Formula; Symmetry; Case; Functional; Remark; Electron band mass [m₀]; observed
rock-salt sodium chloride; -; -; LDA; -; 0.37; -
rock-salt SrTe; Fm-3m; at 2 GPa; WC; -; 0.32; -
K4HI3; Pm-3m; -; LDA; -; 0.65; -
zinc-blende ZnO; -; biaxial ε∥ = +2%, (001) plane; PBEsol; -; 0.12; unstrained ZnO (P63mc): electron mass 0.28 m_e (density-of-states)
cubic boron arsenide; F-43m; biaxial ε∥ = -1.6%, (111) plane; PBE; -; 0.30; -
zinc-blende cadmium telluride; -; at 4.5 gigapascals; LAK; -; 0.11; CdTe (zincblende, F-43m) at ambient pressure: electron mass 0.1 m_e (300 K)
Be1 S2 Zn1; P-4m2; uniaxial strain ∥ [001]: -2.4%; PBE; -; 0.43; -
zinc-blende AlAs; F-43m; -; PBEsol; -; 0.31; electron mass 0.71 m_e (density-of-states, X minimum)
beta-lithium antimonide; -; biaxial ε∥ = +1.6%, (001) plane; LDA; -; 0.39; -
Al2PSb; P-4m2; -; WC; doubtful; 0.20; -
ordered KO3Br0.5Cl0.5; R3m; -; LDA; -; 0.76; -
CdS (cadmium sulfide); Cmc21; -; PBE+D3; -; 0.13; CdS (wurtzite, P63mc): electron mass 0.208 m_e
Li5 Na1 S3; Imm2; -; r2SCAN; doubtful; 0.43; -
Cu1 Li2 Sb1; F-43m; uniaxial strain ∥ [111]: -1%; PBEsol; -; 0.48; -
K2PdF4 (potassium tetrafluoropalladate(II)); P4/mmm; -; PBE; doubtful; 2.63; -
Bi1 K1 Mg1; P4/nmm; -; LDA; -; 0.06; -
GaAl3As4; P3m1; -; PBEsol; -; 0.10; -
CdGeP2 (cadmium germanium phosphide); I-42d; cell parameters taken from ZnGeP2; PBE; -; 0.33; -
antifluorite potassium selenide; -; -; PBEsol; -; 0.32; -
scheelite-type CaMoO4; I41/a; -; PBEsol; -; 2.67; -
Ca1 P2 Zn2; P-3m1; uniaxial strain ∥ [0001]: -2%; PBEsol; -; 0.32; -
zinc-blende GaP; F-43m; -0.75% biaxial strain in the (001) plane; PBEsol; -; 0.31; unstrained GaP (zincblende, F-43m): electron mass 0.35 m_e (X minimum)
ceria (CeO2); Fm-3m; -; MS2; doubtful; 3.16; -
Ca3NSb; Pm-3m; -; r²SCAN+rVV10; -; 0.20; -